TASK run on SrPd2In (Pmmn) finished: electronic density of states near the Fermi level (within about 0.2 eV) = 0.312 states/eV per atom
PBEsol run on TaCu8 (I4/mmm) finished: electronic density of states near the Fermi level (within about 0.2 eV) = 0.375 states/eV per atom
MS-PBEl run on Mn2Ir3Ge (P-3m1), at 6 GPa finished: electronic density of states near the Fermi level (within about 0.2 eV) = 0.355 states/eV per atom, spin polarisation near the Fermi level = 98.56 %, maximum local spin moment = 3.706 μB
SOGGA run on MgCd3Se3Te (Pmm2), (001) biaxial strain, ε = +0.5% finished: electronic density of states near the Fermi level (within about 0.2 eV) = 0.205 states/eV per atom, E_strain = 0.320 meV/atom, mean biaxial stress (tension positive) = 0.568 GPa
r²SCAN run on CuTlTe2 (I-42d), under +2.25% shear between [100] and [001] finished: electronic density of states near the Fermi level (within about 0.2 eV) = 0.086 states/eV per atom, E_strain = 1.269 meV/atom, shear component of the stress tensor = 0.561 GPa
WC run on La4Ag3Au (P4/mmm) finished: electronic density of states near the Fermi level (within about 0.2 eV) = 1.088 states/eV per atom
r²SCAN run on Rh6CoPt (Cmmm) finished: electronic density of states near the Fermi level (within about 0.2 eV) = 1.164 states/eV per atom, spin polarisation near the Fermi level = -1.00 %, maximum local spin moment = 2.283 μB
HSE06+D3(BJ) run on TaPt2S2Se4 (P3m1) finished: electronic density of states near the Fermi level (within about 0.2 eV) = 0.190 states/eV per atom
PBEsol run on WInCl6 (F-43m) finished: electronic density of states near the Fermi level (within about 0.2 eV) = 0.944 states/eV per atom
PBEsol run on Ag2Cu5 (I4/mmm), optimized from an Immm cell finished: electronic density of states near the Fermi level (within about 0.2 eV) = 0.297 states/eV per atom, total energy with respect to the I4/mmm structure = 0.54 meV/atom
r²SCAN run on CaLa2RhO6 (R-3) (remark: doubtful: the average over energy may be far from the value at the Fermi level itself, and can even change the other way) finished: electronic density of states near the Fermi level (within about 0.2 eV) = 0.493 states/eV per atom
r2SCAN+rVV10 run on Ge3S4Te2 (P3m1), (0001) biaxial strain, ε = +0.5% finished: electronic density of states near the Fermi level (within about 0.2 eV) = 0.481 states/eV per atom
SG4 run on Ti3S5Te (P31m) finished: electronic density of states near the Fermi level (within about 0.2 eV) = 0.260 states/eV per atom
PBEsol run on Zr4CuNi (I422) finished: electronic density of states near the Fermi level (within about 0.2 eV) = 1.038 states/eV per atom, G_VRH = 25.65 GPa, polycrystalline Young's modulus (Hill) = 71.99 GPa, c11 = 172.5 GPa, c12 = 113.3 GPa, c13 = 98.58 GPa
PBEsol run on Rh4NiPt5 (P3m1), cell parameters taken from Rh4NiCu5 finished: electronic density of states near the Fermi level (within about 0.2 eV) = 1.594 states/eV per atom, spin polarisation near the Fermi level = -3.60 %, maximum local spin moment = 0.565 μB
vdW-DF3-opt2 run on Ta4AlPb (I422) finished: electronic density of states near the Fermi level (within about 0.2 eV) = 0.784 states/eV per atom